Calculated properties

Calculations on TiCr$_{3}$Te$_{8}$ (R$\bar{3}$m) with TM yield a density of states within about 0.4 eV of the Fermi level of 0.458 states/eV per atom and a largest spin moment on one atom of 2.803 μB.

Calculations on Al substituting for Sn (site 1 of 3) in La2Pd3ZnSn4 (C222) (1 in 12) with HSE06 yield a density of states within about 0.4 eV of the Fermi level of 0.340 states/eV per atom.